Computed values

Formula, Symmetry, System, Functional, Remark, Result
Y3Al2BN6, P3m1, -, rSCAN, -, hole mass (harmonic mean over directions) 2.090 m_e
tetragonal PZT 50/50 (Pb2ZrTiO6), #87, -, DFT (PBE), -, hole mass (harmonic mean over directions) 0.714 m_e
trigonal ZrPtS4, #156, -, DFT (PBE), -, hole mass (harmonic mean over directions) 1.180 m_e
trigonal Sc2InGaO6, #164, +1.6% (0001) biaxial strain, PW91, -, hole mass (harmonic mean over directions) 0.643 m_e
orthorhombic Bi2PbTiO6, #25, -, SCAN, doubtful, hole mass (harmonic mean over directions) 1.114 m_e
BaPO2I, Cmcm, -, r²SCAN+D3(BJ), -, hole mass (harmonic mean over directions) 2.814 m_e
orthorhombic SnSi2C3, #36, -, GLLB-SC, -, hole mass (harmonic mean over directions) 0.587 m_e
tetragonal CsLiZnF4, #123, at a pressure of 2 GPa, mBJ, -, hole mass (harmonic mean over directions) 2.132 m_e
phenacite-type germanium nitride, -, -, DFT (PBEsol), -, hole mass (harmonic mean over directions) 6.216 m_e
PbAl2ZrO6, R32, -, DFT (PBE), -, hole mass (harmonic mean over directions) 1.361 m_e
orthorhombic MgCd2Zn3O6, #21, "under biaxial strain of +1% in the (010) plane, other dimensions fixed", DFT (PBE), -, "hole mass (harmonic mean over directions) 0.361 m_e; energy relative to the unstrained cell 1.762 meV/atom; mean in-plane stress, positive in tension 2.264 GPa"
rhombohedral ordered Sn0.2Si0.8C, #160, -, GFN1-xTB (tight binding), -, hole mass (harmonic mean over directions) 1.173 m_e; shear modulus (Hill average) 121.9 GPa; Young's modulus (Hill average) 303.9 GPa; elastic constant C11 397.1 GPa; elastic constant C12 128.8 GPa
trigonal lanthanum scandate (LaScO3), #156, -, r²SCAN+rVV10, -, hole mass (harmonic mean over directions) 1.991 m_e
B1 lithium bromide, -, at a pressure of 1.5 GPa, TPSS, doubtful, hole mass (harmonic mean over directions) 0.834 m_e
GeZr2TiO8, Pmm2, -, mBJ, doubtful, hole mass (harmonic mean over directions) 1.691 m_e
rhombohedral Li3BiTe3, #161, -, DFT (PBEsol), -, hole mass (harmonic mean over directions) 0.569 m_e; shear modulus (Hill average) 9.83 GPa; Young's modulus (Hill average) 25.19 GPa; elastic constant C11 35.69 GPa; elastic constant C12 15.56 GPa